Simulation summary

tetragonal CrPb<sub>2</sub> (I4/mmm); SevenNet-0 (machine-learned potential) (remark: not the ground state); E<sub>f</sub>: 0.36 eV per atom
orthorhombic SrCaPt<sub>2</sub>Ga (Imm2); r2SCAN+SOC (remark: doubtful: it includes the strain energy of another functional's geometry); E<sub>f</sub>: -0.93 eV per atom
rhombohedral Sr<sub>2</sub>Al<sub>3</sub>Ge (R-3m); r²SCAN; E<sub>f</sub>: -0.35 eV per atom
CsLiHgTe2 (Cmme); PET-MAD-S 1.6 (machine-learned potential); E<sub>f</sub>: -0.91 eV per atom
tetragonal Ti<sub>3</sub>Rh<sub>2</sub>Ag (P4/mmm); TM (remark: doubtful); E<sub>f</sub>: -0.45 eV per atom
Ca2GeSiN4 (I-4); optB88-vdW; E<sub>f</sub>: -1.28 eV per atom
hexagonal Mg<sub>3</sub>Y<sub>3</sub>PtSi<sub>2</sub> (P-62m); r²SCAN; E<sub>f</sub>: -0.85 eV per atom
tetragonal Sc<sub>3</sub>RuCu<sub>2</sub> (P4/mmm); r²SCAN; E<sub>f</sub>: -0.44 eV per atom